First-principles data

Pca2_1 HfO₂ (111) slab in vacuum (5 cation layers), polar axis c, with 1 H2O taken up on each face and 1 × (H⁺ taken off on the positive face and H⁺ added on the negative face) per 45 Å² cell by r²SCAN+rVV10 (remark: not checked against measurements) -> out-of-plane distance between metal-ion layers 1 and 2, numbered from the positively poled face 2.950 Å, out-of-plane distance between metal-ion layers 2 and 3, numbered from the positively poled face 2.933 Å, out-of-plane distance between metal-ion layers 3 and 4, numbered from the positively poled face 2.938 Å, out-of-plane distance between metal-ion layers 4 and 5, numbered from the positively poled face 2.934 Å
7-cation-layer α-Ga₂O₃(112̄0) slab (corundum, R3̄c) in vacuum, indexed on a 5.0 × 5.0 × 13.4 Å cell, bare by r²SCAN+rVV10 (remark: not checked against measurements) -> interlayer spacing between cation layers 1 and 2 (numbered from the surface, averaged over both faces) 2.580 Å, interlayer spacing between cation layers 2 and 3 (numbered from the surface, averaged over both faces) 2.499 Å, interlayer spacing between cation layers 3 and 4 (numbered from the surface, averaged over both faces) 2.495 Å
free-standing (01-11) film of 6 cation layers cut from hexagonal (P-3m1) La2O3, indexed on a 3.9 × 3.9 × 6.1 Å cell, 2×1 cell, with 1 H2O taken up on each face per 55 Å² cell by r²SCAN+rVV10 (remark: not checked against measurements) -> interlayer spacing between cation layers 1 and 2 (numbered from the surface, averaged over both faces) 2.981 Å, interlayer spacing between cation layers 2 and 3 (numbered from the surface, averaged over both faces) 2.982 Å, interlayer spacing between cation layers 3 and 4 (numbered from the surface, averaged over both faces) 2.964 Å
unsupported 5-cation-layer Hf₀.₅Zr₀.₅O₂ (1̄01) slab cleaved from the monoclinic P21/c phase, Hf and Zr in alternate planes, bare by r²SCAN+rVV10 (remark: not checked against measurements) -> interlayer separation Δz between cation planes 1 and 2 (plane 1 on the higher-vacuum-level side) 1.776 Å, interlayer separation Δz between cation planes 2 and 3 (plane 1 on the higher-vacuum-level side) 1.990 Å, interlayer separation Δz between cation planes 3 and 4 (plane 1 on the higher-vacuum-level side) 1.976 Å, interlayer separation Δz between cation planes 4 and 5 (plane 1 on the higher-vacuum-level side) 1.792 Å
unsupported 6-cation-layer ZrO₂ (010) slab cleaved from the monoclinic P21/c phase, at +3% biaxial strain, bare by r²SCAN+rVV10 (remark: not checked against measurements) -> interlayer spacing between cation layers 1 and 2 (numbered from the surface, averaged over both faces) 2.386 Å, interlayer spacing between cation layers 2 and 3 (numbered from the surface, averaged over both faces) 2.677 Å, interlayer spacing between cation layers 3 and 4 (numbered from the surface, averaged over both faces) 2.566 Å
a free-standing (112) film of 6 cation layers cut from anatase (I41/amd) TiO2, with 1 HF taken up on each face per 29 Å² cell by r²SCAN+rVV10 (remark: not checked against measurements) -> interlayer spacing between cation layers 1 and 2 (numbered from the surface, averaged over both faces) 2.311 Å, interlayer spacing between cation layers 2 and 3 (numbered from the surface, averaged over both faces) 2.327 Å, interlayer spacing between cation layers 3 and 4 (numbered from the surface, averaged over both faces) 2.321 Å
substrate-free film of 8 cation planes cut parallel to (100) from a halite-type MgO crystal (Fm-3m), 2×2 cell, with 1 × (O added as a peroxide) on each face per 35 Å² cell by r²SCAN+rVV10 (remark: not checked against measurements) -> interlayer spacing between cation layers 1 and 2 (numbered from the surface, averaged over both faces) 2.140 Å, interlayer spacing between cation layers 2 and 3 (numbered from the surface, averaged over both faces) 2.091 Å, interlayer spacing between cation layers 3 and 4 (numbered from the surface, averaged over both faces) 2.095 Å, interlayer spacing between cation layers 4 and 5 (numbered from the surface, averaged over both faces) 2.094 Å
6-cation-layer α-Al₂O₃(0001) slab (corundum, R3̄c) in vacuum, indexed on a 4.8 × 4.8 × 13.0 Å cell, bare by r²SCAN+rVV10 (remark: not checked against measurements) -> interlayer spacing between cation layers 1 and 2 (numbered from the surface, averaged over both faces) 1.718 Å, interlayer spacing between cation layers 2 and 3 (numbered from the surface, averaged over both faces) 2.225 Å, interlayer spacing between cation layers 3 and 4 (numbered from the surface, averaged over both faces) 2.188 Å
free-standing (0001) film of 5 cation layers cut from layered hexagonal (P63/mmc) ZnO, indexed on a 3.4 × 3.4 × 4.4 Å cell, bare by r²SCAN+rVV10 (remark: not checked against measurements) -> interlayer spacing between cation layers 1 and 2 (numbered from the surface, averaged over both faces) 2.175 Å, interlayer spacing between cation layers 2 and 3 (numbered from the surface, averaged over both faces) 2.231 Å